Calculated properties

Na2TlNbO4 in #121, +2% biaxial strain parallel to (110) | PBEsol | calculated band gap 3.34 eV